Q: What does HSE06 give for Hf on Si's site next to a vacancy of O in α-quartz SiO2 [P3221] (net spin 0 μB at charge +2 and 1 μB at charge +1, in a metastable form at charge +2) (remark: one charge is never the lowest (negative U))?
A: The ΔQ in the one-dimensional configuration coordinate diagram (+2/+1) is 10.28 amu^½ Å and the largest single-atom relaxation between charge states +2 and +1 is 1.17 Å.

Task: estimate the HSE06 result for interstitial Ir (Ir_i) in β-N4Si3 (overall spin moment 0 μB when the defect charge is -1, 1 μB when it is -2) (remark: one charge is never the lowest (negative U)).
Answer: ΔQ in the one-dimensional configuration coordinate diagram (-1/-2) 9.06 amu^½ Å and largest single-atom relaxation between charge states -1 and -2 0.55 Å

Task: estimate the HISS result for a Fe-on-Hf substitution (Fe_Hf) in monoclinic HfO2 (overall spin moment 5 μB when the defect charge is +1, 4 μB when it is 0) (remark: the spin is unsure).
Answer: ΔQ in the one-dimensional configuration coordinate diagram (+1/0) 3.55 amu^½ Å and largest single-atom relaxation between charge states +1 and 0 0.23 Å

Task: estimate the HISS result for interstitial Ta (Ta_i) in diamond cubic Si [Fd-3m] (overall spin moment 3 μB when the defect charge is +2, 2 μB when it is +1) (remark: the spin is unsure).
Answer: ΔQ in the one-dimensional configuration coordinate diagram (+2/+1) 0.93 amu^½ Å and largest single-atom relaxation between charge states +2 and +1 0.05 Å

Q: What does r2SCAN give for O on C's site in 4H-SiC [P63mc] (on the hexagonal site of C, net spin 0 μB at charge +2 and 1 μB at charge +1)?
A: The ΔQ in the one-dimensional configuration coordinate diagram (+2/+1) is 2.23 amu^½ Å and the largest single-atom relaxation between charge states +2 and +1 is 0.44 Å.